Simulation summary

At the DFT-LDA level, cubic SnTiO<sub>3</sub> (Pm-3m) shows a Hill-averaged shear modulus G<sub>H</sub> of 98.25 GPa, an E<sub>VRH</sub> of 254.2 GPa, a C<sub>11</sub> of 348.7 GPa, a C<sub>12</sub> of 133.2 GPa and a C<sub>44</sub> of 92.38 GPa.
According to vdW-DF-cx, MgZnSe2 (P3m1) (+1.6% biaxial strain in the (0001) plane, other dimensions held) (remark: without LO-TO splitting) has a highest-frequency Γ mode without LO–TO splitting of 286 1/cm.